Q: What does r2SCAN give for the W_Cu–S_Cu defect pair in Cu (copper) [#225] (108-site supercell) (remark: this method missed its lab check on indium's pairs in Cu and Ag; the interaction reaches far, so further shells and periodic images may matter)?
A: The E_b of the most stable configuration found (E_b > 0 for attraction) is 0.222 eV.